Calculated properties

clean AlN(0001)-(2×2) with Al adatoms, reaction N2H4(g) → NH2* + NH2* (dissociative adsorption; NH2 goes to the Al adatom and NH2 to the Al rest atom) at an adatom and the nearest rest atom (bare Al and bare Al), periodic surface cell, 1.00 nm² by r2SCAN+rVV10 -> N-Al distance at the transition state (a bond that the reaction forms, shorter of two) 2.00 Å, N-Al distance at the transition state (a bond that the reaction forms, longer of two) 2.01 Å, N-N distance at the transition state (a bond that the reaction breaks) 1.73 Å, lower bound on the transition state's imaginary frequency 875 cm-1
GaN (gallium nitride) in No. 186, Zn replacing Ga at a mixed edge–screw threading dislocation with an a+c Burgers vector, 1/3⟨11-23⟩ dislocation on (1-100), line parallel to [0001], energetically preferred core among those found, defect–defect distance along the line 10.4 Å by HSE06 on r2SCAN geometries (remark: not checked against measurements) -> most stable charge state (at the core, Fermi level at mid-gap) -1 e, most stable charge state (in the bulk, Fermi level at mid-gap) -1 e, transition level above the bulk valence band (+1/0, at the core) 1.26 eV, transition level above the bulk valence band (0/-1, at the core) 1.33 eV, transition level above the bulk valence band (0/-1, in the bulk) 0.27 eV
bare GaAs (110) substrate, C atom (bonded to H, 2 C and Mg; one of 7 alike) of intact adsorbed MgCp2, θ = 0.74 nm⁻² by r2SCAN ΔSCF on r2SCAN+rVV10 geometries (remark: not checked against measurements; partly dissociated, with a bond stretched by over 18%) -> core-level C 1s binding-energy shift (relative to C bonded to H, 2 C and Mg in gaseous MgCp2) -0.97 eV, initial-state part of the C 1s shift (relative to C bonded to H, 2 C and Mg in gaseous MgCp2) 0.47 eV, final-state (screening) part of the C 1s shift (relative to C bonded to H, 2 C and Mg in gaseous MgCp2) -1.44 eV
outward diffusive transport of N at the mixed Si–Ti termination of Ti$_5$Si$_3$(0001), 10.4 N/nm² adlayer (5/cell), weakest-bound atom, 2.15–4.3 Å deep → subsurface ≤ 2.15 Å deep, most stable site of each range, rest on the surface by rev-vdW-DF2 (remark: not checked against measurements; metastable, as a structure with one of the layer's atoms under the surface lies lower; not the effective barrier, as the route passes a lower minimum that would trap the atom) -> energy of the saddle point relative to the starting site (without zero-point energy) 2.03 eV
HfZrO$_4$ (HZO) in No. 7, Mg-for-Hf substitution neighboring an interstitial H atom (Mg$_{\mathrm{Hf}}$–H$_{\mathrm{i}}$), polar orthorhombic phase, Hf and Zr in alternate (001) planes, charge 0, spin 1/2, about C1 symmetry, nucleus: O with 1 Mg at 2.10 Å, 1 Hf at 2.27 Å and 1 Zr at 2.27 Å, with the most spin by HSE06 (remark: this charge is never the stable one) -> net p spin on the atom (in its PAW sphere) 0.679 electrons
amorphous oxide of In and Zn in the atomic ratio 1:5, Zn atom (neighbours O at 1.89 and 1.98 Å; H at 1.66 and 1.80 Å; nearest metal Zn at 2.72 Å; 1.66 Å from the defect) at an O vacancy holding two H (charge 0; as two H on metals; the missing O was bonded to 4 Zn; nearest metals Zn at 1.7 Å, Zn at 2.0 Å, Zn at 2.1 Å, Zn at 2.6 Å and In at 3.1 Å) by r2SCAN (remark: not checked against measurements; a learned potential made the glass; with the core hole its sign may differ) -> initial-state Zn 1s binding-energy shift (relative to its element's mean in the defect-free film) 1.11 eV, initial-state Zn 1s binding-energy shift (relative to the same atom without the defect) 1.06 eV
alpha-quartz SiO2 in P3221, Zr on Si's site next to a vacancy of O, net spin 0 μB at charge +2 and 1 μB at charge +1, in a metastable form at charge +1 by r2SCAN (remark: it has rearranged away from the named sites; one charge is never the lowest (negative U); an unsure charge correction; such values missed their lab check) -> relaxation energy (charge +2, from the geometry of charge +1) 1.26 eV, relaxation energy (charge +1, from the geometry of charge +2) 1.83 eV
amorphous InGaZnO_x (In/Ga/Zn molar ratio 3/1/1), In atom (bonded to 6 O; 3.93 Å from the defect) at an O vacancy holding one H (charge -1; as H on metal; the missing O was bonded to 2 In and 2 Zn; nearest metals Zn at 1.9 Å, In at 2.2 Å, In at 2.3 Å, Zn at 2.3 Å and Zn at 3.0 Å) by HSE06 on r2SCAN geometries (remark: such values missed their lab check, which had only other elements; a learned potential made the glass; it may ionize in a larger cell; metals trap two of the electrons, and in HSE06 such forms are almost never as stable as charge +1; the sign means little, as η is near 1) -> quadrupole coupling C_Q of ¹¹⁵In 148 MHz
a shorted capacitor of polar (Pca21) Hf0.5Zr0.5O2 (001) between V(110) electrodes, 8 cation planes thick, ordered alloy, bcc V strained to fit the film, abrupt single-domain model, polarization counted from cubic fluorite by RPBE on r2SCAN+rVV10 geometries (remark: the same calculation in r2SCAN+rVV10 missed its lab check; includes any change in the interface's bonding) -> change in the electron barrier on polarization switching (pointing away from the electrode minus toward it) 0.38 eV
diamond cubic Si in Fd-3m, Zn on Si's site next to interstitial O, net spin 0 μB at charge 0 and 1 μB at charge -1, in a metastable form at charge 0 by DD-r2SCAN -> transition level above valence band (0/-1) 0.63 eV, transition level below conduction band (0/-1) 0.51 eV
the gas-phase ligand exchange ScCp2Cl + AlCl3 → ScCpCl2 + AlCpCl2 by ωB97X-D3(BJ) -> reaction entropy at 298 K and 1 bar 35.1 J/(mol K), zero-point contribution to the reaction enthalpy -1.3 kJ/mol
amorphous In-Ga-Zn oxide (In:Ga:Zn = 4:1:1), In atom (bonded to 5 O; 2.57 Å from the defect) at interstitial H (charge -1; as a hydroxyl; nearest metals Zn at 2.4 Å, In at 2.6 Å, In at 2.7 Å, In at 3.0 Å and In at 3.3 Å) by LAK on r2SCAN geometries (remark: such values missed their lab check, which had only other elements; a learned potential made the glass; metals trap two of the electrons, and in HSE06 such forms are almost never as stable as charge +1; includes a lasting rearrangement of the glass) -> quadrupole coupling C_Q of ¹¹⁵In -134 MHz
A-lanthana, Cr-for-La substitution (Cr$_{\mathrm{La}}$), spin-polarized, total moment 2 μB at charge state +1 and 3 μB at charge state 0 by HSE06 (remark: the host also self-traps holes; such values missed their lab check) -> emission width at 0 K (hole capture at charge 0) 0.58 eV
single Si atom on a pristine freestanding h-BN monolayer, activated complex for permeation by r2SCAN+rVV10 (remark: bonds of the sheet break open) -> deformation energy of the sheet 12.77 eV, net spin moment 0.00 μB
AlSb (F-43m) with Te on 1.56% of the Sb sites (2.7×10²⁰ cm⁻³), periodic array of neutral dopants, at the undoped r2SCAN+rVV10 lattice, no spin-orbit coupling by r2SCAN (remark: not checked against measurements) -> number of free electrons per dopant 1
cubic Y2O3 in Ia-3, Sc on Y's site next to a vacancy of Y, in the lowest form on its migration path by PBEsol (remark: a rival form or path lies close; not checked against measurements) -> relaxation volume (charge -3, Fermi level at the valence band top) 5.5 Å³, relaxation volume (charge -3, Fermi level at the conduction band bottom) -6.7 Å³
cleavage of the Si–O bond by aqueous HF$_2$⁻ in the Si(OH)$_2$F-OSiH$_3$ cluster model of SiO$_2$, no additional explicit H2O molecules, 1 mol/L etchant, associative route by DLPNO-CCSD(T)/CBS//B3LYP-D4 plus ωB97M-V/SMD solvation (remark: this method missed its lab check; with so few waters the separated reactants lie too high, so the etchant seems too reactive) -> Gibbs energy of the reactant complex relative to the separated reactants (25 °C) -10.0 kJ/mol, Gibbs energy of the first transition state relative to the separated reactants (Si-F forms, 25 °C) 8.0 kJ/mol, Gibbs energy of the intermediate relative to the separated reactants (adduct, 25 °C) -11.7 kJ/mol, Gibbs energy of the second transition state relative to the separated reactants (Si-O breaks and H transfer, 25 °C) 25.0 kJ/mol, Gibbs energy of the product complex relative to the separated reactants (25 °C) -30.2 kJ/mol
the gas-phase ion-pair formation e⁻ + La(SiMe3)Cl2 → La(SiMe3)Cl⁺ (rearranged) + Cl⁻ + e⁻ by B2GP-PLYP-D3(BJ)//ωB97X-D3(BJ) (remark: not checked against measurements) -> thermochemical threshold energy at 0 K 7.12 eV
SiHCl$_3$ adsorbed on the CH$_2$CHCH$_2$-precovered Si-terminated NiSi$_2$(111) surface (5.2 CH$_2$CHCH$_2$/nm²), cell cross-section 1.15 nm^2 by rev-vdW-DF2 (remark: the surface itself rearranges; the layer has a lower arrangement that the search missed; the search may have missed a lower arrangement of the layer) -> net Bader charge on the adsorbate -0.01 e, work function change on adsorption -0.11 eV, highest harmonic wavenumber of the adsorbate 2230 cm-1
Si dangling bond backed by two Si and one Ge near the SiO$_2$/Si$_{0.75}$Ge$_{0.25}$(110) interface, with the Si$_{0.75}$Ge$_{0.25}$ strained to Si, 0.8 Å into the Si0.75Ge0.25 from interface 2, total charge +1, reaction: Si-H + H in a bond of the channel → bare Si + H2 by HSE06 (remark: one path at one site in one model; an end point may not be fully relaxed; the path dips below its end; this method missed its lab check) -> energy of the final state relative to the neutral dangling bond alone, H2 in the gas and a hole at the valence edge of Si0.75Ge0.25 0.25 eV
ZrSiO4 in I41/amd, F on O's site next to P on Si's site, charge 0, atom: O with 1 P at 1.57 Å and 2 Zr at 2.24 to 2.27 Å, 1.6 Å from the defect by PBEsol ΔSCF on r2SCAN geometries (remark: such values missed their lab check) -> core-level O 1s binding-energy shift (relative to the perfect crystal) 0.57 eV
bare β-Si3N4(10-10), Cl atom (bonded to B, and to Si of the surface; one of 2 alike) of intact adsorbed BCl3, coverage 0.76 per nm² by PBEsol ΔSCF on r2SCAN+rVV10 geometries (remark: its lab check passed, but had no case like this; at best metastable, as a reacted form is lower; a bond of the surface opens) -> core-level Cl 2p3/2 binding energy (from the vacuum level of the adsorbate-free surface, calibrated to one measured line) 207.00 eV
ζ-niobium(V) oxide, Cd-for-Nb substitution (Cd$_{\mathrm{Nb}}$) by HSE06 -> highest stable charge 3 e, lowest stable charge -3 e
cubic boron arsenide, Be-for-B substitution neighboring an As vacancy (Be$_{\mathrm{B}}$–V$_{\mathrm{As}}$), ground-state structure at each charge state q by r2SCAN (remark: not checked against measurements) -> relaxation volume (charge 0) -2.0 Å³, slope of the formation energy with tensile biaxial strain in the (001) plane (charge 0) 27 meV/%, slope of the formation energy with tensile strain under uniaxial stress along [110] (charge 0, minimum over orientations) -12 meV/%, slope of the formation energy with tensile strain under uniaxial stress along [110] (charge 0, maximum over orientations) 39 meV/%
yttrium aluminum garnet (YAG), Be-for-Y substitution (Be$_{\mathrm{Y}}$) by DD-RSH-CAM (remark: this method missed its lab check on levels) -> zero phonon line (electron capture at charge 0) 5.33 eV, relaxation energy (electron capture at charge 0) 1.62 eV, mean phonon energy (electron capture at charge 0) 67 meV, lower bound on the Huang Rhys factor (electron capture at charge 0) 24.1, classical barrier to nonradiative capture (electron capture at charge 0) 2.13 eV, emission peak if radiative (electron capture at charge 0) 3.71 eV
clean GaN(0001)-(2×2) with Ga adatoms, neutral Y atom on Ga's site, periodic surface cell, 1.05 nm² by r2SCAN+rVV10 (remark: includes a rearrangement of the surface) -> mean length of the Y atom's bonds to the host (in the top atomic layer (a site that bears an adatom)) 2.38 Å, mean length of the Y atom's bonds to the host (in the top atomic layer (a threefold site)) 2.24 Å, mean length of the Y atom's bonds to the host (in the third atomic layer) 2.21 Å, mean length of the Y atom's bonds to the host (in the fifth atomic layer) 2.21 Å
rutile titanium dioxide in No. 136, Ga-for-Ti substitution neighboring an O vacancy (Ga$_{\mathrm{Ti}}$–V$_{\mathrm{O}}$), charge 0, spin 1/2, about C1 symmetry, nucleus: O with 3 Ti at 1.86 to 2.02 Å, 2.02 Å from the atom with the most spin by r2SCAN on HSE06 geometries (remark: the defect's images may have set the spin's place; the sign means little, as η is near 1) -> quadrupole coupling eQVzz/h of ¹⁷O -1.19 MHz
amorphous oxide of In and Zn in the atomic ratio 1:1, O atom (bonded to 1 In and 2 Zn at 1.94 to 2.04 Å), defect-free, melt-quenched sample 7 by r2SCAN (remark: such values missed their lab check; a learned potential made the glass) -> quadrupole coupling C_Q of ¹⁷O 4.82 MHz, field-gradient asymmetry η 0.22
half-monolayer O on W(110), (2×1) structure with O in threefold-coordinated hollow sites, recoil ejection of O from the surface, O on top of the slab, bound to the surface by 3 O-W bonds, kicked 25° off the outward normal along a random unobstructed azimuth, 1.13 nm² lateral cell, 0 K by r2SCAN molecular dynamics (remark: this method missed its lab check on differences between elements' cohesive energies; from the kinematics of one elastic head-on hit from behind, so not a sputtering threshold) -> minimum He ion energy to give the threshold recoil 12.4 eV, minimum Ne ion energy to give the threshold recoil 8.03 eV, minimum Ar ion energy to give the threshold recoil 9.71 eV, minimum Kr ion energy to give the threshold recoil 14.7 eV, minimum Xe ion energy to give the threshold recoil 20.5 eV, minimum electron energy to give the threshold recoil 54.9 keV
splitting of surface-bound CH$_3$CH$_2$OH into surface-bound CH$_2$CH$_2$OH and H on the molybdenum (110) surface already carrying 2.3 ethylcyclopentadienyl ligands per square nanometer, cell cross-section 1.75 nm^2 by rev-vdW-DF2 (remark: not checked against measurements) -> reaction energy (each species adsorbed separately) -0.18 eV
clean Ge(100)-p(2×2) with buckled dimers, band of the rock of CH3 bonded to Si (mixed with the antisymmetric Si-C stretch of CH3 bonded to Si; the 2nd highest in wavenumber of 3 such; 2 modes per cell) at the reacting site after the step SiMe3(NMe2) → SiMe3* + NMe2*, supercell cross-section 1.3 nm² by r2SCAN+rVV10 (remark: not checked against measurements; the product may have lower forms) -> infrared intensity (per cell, field normal to the surface) 1.2 km/mol
OH on O-precovered (13.4 O/nm²) Ru/Si-terminated CsCl-type RuSi(110), cell cross-section 0.97 nm^2 by RPBE//rev-vdW-DF2 (remark: the same calculation in rev-vdW-DF2 missed its lab check on clean surfaces; the surface itself rearranges; the layer rearranges into a lower form than its reference; may include a further rebuilding of the surface) -> formation energy (against H2O(g) and H2(g)) -0.39 eV, change in adsorption energy from the clean surface (positive if weaker) -0.25 eV